compound, space group, system, method, remark, E_f [eV/atom], experiment
L12-ordered AgAu3, -, -, PW91, -, -0.05, -
La4MgZn3, Im-3m, -, PBE, -, -0.24, -
GeBiSbTe4, R3m, "sheet, 1 layer", r2SCAN, doubtful: it includes the strain energy of another functional's geometry, -0.12, -
Na6ZnSe2S2, Cmc21, -, r2SCAN, -, -1.24, -
AgHg3Li12, Pm-3m, -, PBE, -, -0.26, -
SnSi7, C2/m, -, PBE, doubtful: it includes the strain energy of another functional's geometry, 0.08, -
HfZrS4, C2/m, "two-dimensional (2D) nanosheet, 1L", r2SCAN+D3(BJ), -, -1.80, -
Ge3Si3N8, Pm, -, PBE+D2, doubtful: it includes the strain energy of another functional's geometry, -0.65, -
Ga3As2Bi, I-4m2, -, r2SCAN, doubtful: it includes the strain energy of another functional's geometry, -0.25, -
VNbC2, P-6m2, -, PET-OMat-S (machine-learned potential), -, -0.14, -
MnNbAs2, P-3m1, -, PW91, doubtful: it includes the strain energy of another functional's geometry, -0.40, -
B1 titanium monocarbide, -, -, r2SCAN, doubtful: it includes the strain energy of another functional's geometry, -1.02, "formation enthalpy = -184.5 kJ/mol, or -0.9561 eV/atom (298 K)"
Ru2GeSi, P21, -, LDA, doubtful: it includes the strain energy of another functional's geometry, -0.45, -
Cd2TiSnO6, R3, -, PBEsol, -, -1.90, -
Sc2InN3, Pmmm, -, r2SCAN, doubtful: it includes the strain energy of another functional's geometry, -1.42, -
Zr2MoW3N6, Cm, -, PET-MAD-S 1.6 (machine-learned potential), -, -0.76, -
In3Ga3As5P, Cm, -, PBEsol, -, -0.22, -
Bi2Sb2Se3Te3, Pm, -, PBE+D3(BJ), -, -0.24, -
TiTaC2, R-3m, -, PBEsol, -, -0.86, -
TiMoCo2Si2, Pmc21, -, PBEsol, -, -0.76, -
Ni2GeSi, Pmn21, -, PBE, -, -0.40, -
orthorhombic tin monoselenide, Pnma, -, MACE-MPA-0 (machine-learned potential), doubtful: it includes the strain energy of another functional's geometry, -0.44, formation enthalpy = -94.1 kJ/mol (298 K)
In2AlBP4, Cm, -, PBE, doubtful: it includes the strain energy of another functional's geometry, -0.11, -
MgCd3S2Se2, Cm, -, PET-OMat-S (machine-learned potential), -, -0.80, -
beta-pyrochlore CsW2O6, -, -, PBE, doubtful: it includes the strain energy of another functional's geometry, -2.24, -
SnSi5C6, P3m1, -, r2SCAN, doubtful: it includes the strain energy of another functional's geometry, -0.07, -
PdTiMoSe6, Cm, -, PBE+D3(BJ), -, -0.60, -
Ge3C, P63mc, -, LDA, doubtful: it includes the strain energy of another functional's geometry, 0.60, -
AlInGaPSb2, C2221, -, r2SCAN, -, -0.30, -
Ga3PAs2, Imm2, -, LDA, -, -0.36, -
In2BiTe3, P-3m1, -, PBE, doubtful: it includes the strain energy of another functional's geometry, -0.25, -
LiAsSe2, C2/m, -, PBEsol, -, -0.55, -